Calculated properties

r²SCAN run on CaZn2Ga6 (P4/mmm) finished: magnitude of CQ(Zn) = 9.62 MHz, highest pure quadrupole resonance frequency of zinc = 2.89 MHz
r2SCAN+rVV10 run on SbS₂₄I₃ (R3m) finished: magnitude of CQ(I) = 1152 MHz, highest pure quadrupole resonance frequency of iodine = 345 MHz
r²SCAN run on NaBeAs (P6₃/mmc) finished: magnitude of CQ(Be) = 1.20 MHz, highest pure quadrupole resonance frequency of beryllium = 0.598 MHz, electric field gradient Vzz at As = 6.28 ×10²¹ V/m², As quadrupolar asymmetry parameter ηQ = 0.00, magnitude of CQ(As) = 47.2 MHz, highest pure quadrupole resonance frequency of arsenic = 23.6 MHz
r2SCAN+rVV10 run on Tl₃Y₃HfTe₈ (R3̄m) finished: magnitude of CQ(Hf) = 349 MHz, highest pure quadrupole resonance frequency of hafnium = 74.9 MHz
r2SCAN+rVV10 run on Cs₂BaThS₄ (P2/m) finished: magnitude of CQ(Th) = 1836 MHz, highest pure quadrupole resonance frequency of thorium = 507 MHz
r2SCAN+U run on CaCoNpO₆ (P3̄1c) finished: magnitude of CQ(Co) = 22.8 MHz, highest pure quadrupole resonance frequency of cobalt = 4.89 MHz, electric field gradient Vzz at Np = 28.9 ×10²¹ V/m², Np quadrupolar asymmetry parameter ηQ = 0.00, electric field gradient Vzz at O = 5.51 ×10²¹ V/m², O quadrupolar asymmetry parameter ηQ = 0.97
r2SCAN+rVV10 run on BaSr₂Al₂As₄ (C2/m) finished: magnitude of CQ(Sr) = 35.9 MHz, highest pure quadrupole resonance frequency of strontium = 5.92 MHz, electric field gradient Vzz at Al = -1.52 ×10²¹ V/m², Al quadrupolar asymmetry parameter ηQ = 0.14, magnitude of CQ(Al) = 5.41 MHz, highest pure quadrupole resonance frequency of aluminum = 1.62 MHz
r2SCAN+rVV10 run on RbGdTe4 (P4/nbm) finished: magnitude of CQ(Gd) = 108 MHz, highest pure quadrupole resonance frequency of gadolinium = 54.2 MHz, electric field gradient Vzz at Te = 72.0 ×10²¹ V/m², Te quadrupolar asymmetry parameter ηQ = 0.20
r2SCAN+U run on MgCrF₄ (C2/c) finished: magnitude of CQ(Cr) = 6.97 MHz, highest pure quadrupole resonance frequency of chromium = 3.86 MHz
r2SCAN+U run on MgMnVF₆ (P4₂nm) finished: magnitude of CQ(Mn) = 19.8 MHz, highest pure quadrupole resonance frequency of manganese = 5.94 MHz, electric field gradient Vzz at V = 1.26 ×10²¹ V/m², V quadrupolar asymmetry parameter ηQ = 0.86, magnitude of CQ(V) = 1.59 MHz, highest pure quadrupole resonance frequency of vanadium = 0.313 MHz
r²SCAN run on La₂Pd₄CuP₃ (P4̄m2) finished: magnitude of CQ(Cu) = 19.2 MHz, highest pure quadrupole resonance frequency of copper = 9.59 MHz
r²SCAN run on BaCaF₄ (I4₁/amd) finished: magnitude of CQ(Ca) = 0.424 MHz, highest pure quadrupole resonance frequency of calcium = 0.091 MHz, electric field gradient Vzz at F = 1.70 ×10²¹ V/m², F quadrupolar asymmetry parameter ηQ = 0.28